compound & space group & functional & remark & result & experimental value \\
\hline
Al2PAs & R3m & PW91 & - & mean electron mass 0.33 m_e & - \\
YTaO4 & P4/nbm & SevenNet-l3i5 (machine-learned potential) & without LO-TO splitting & top optical phonon 767 cm-1 & YTaO4 (M fergusonite (monoclinic)): highest zone-centre phonon 825 cm⁻¹ (Raman-active modes only, Raman spectroscopy) \\
Sr$_2$TiSnO$_6$ & P4/mcc, #124 & rSCAN & doubtful: it includes the strain energy of another functional's geometry & energy of formation -3.0 eV/atom & - \\
Ti$_3$NbN$_4$ & Pm-3m, #221 & GGA-PBE & doubtful: it includes the strain energy of another functional's geometry & energy of formation -1.5 eV/atom & - \\